First-principles data

When Al4 Ba1 S8 Sr1 [C222, #21] (biaxial ε_∥ = -2%, (100) plane) is calculated with PBEsol+D3(BJ), the calculated direct band gap is 3.766 eV. We ran HISS on Ag4 In3 Sn3 [P2/c, #13] and found that its calculated E_gap is 0.00 eV. When Co2 Si3 [P-4c2, #116] is calculated with N12 (remark: doubtful: it includes the strain energy of another functional's geometry), the E_form is -0.60 eV/atom. We ran DFT-r2SCAN on Y2ScNi9 [R-3m] and found that its E_form is -0.35 eV/atom. We ran optB86b-vdW+U+SOC on Ni1 Y2 Zn3 [Pmm2, #25] and found that its DOS near E_F (about ±0.2 eV) is 0.807 states/eV per atom. We ran DFT (LDA) on Fe3 Se2 Sn1 [P6_3/mmc, #194] and found that its μ_orb of the most magnetic element is 0.062 μ_B and its isotropic Poisson ratio (VRH) is 0.319. We ran DFT-PBEsol on In3 Ni1 Sc4 [P4/mmm, #123] (AFM, alternating (110) planes) and found that its net spin moment is 0.00 Bohr magnetons per atom. We ran DFT-HSE06 on Br2 Cl1 Rb3 [P-3m1, #164] and found that its bulk elastic modulus is 13 GPa.